Formula & Symmetry & Case & Theory & Formation energy E$_{f}$ [eV] \\
\hline
Sc$_{4}$TeSe$_{3}$ & Pmmm & Se$_{\mathrm{Te}}^{0}$, 32-atom supercell, elemental reference states & r2SCAN+rVV10 & -1.25 \\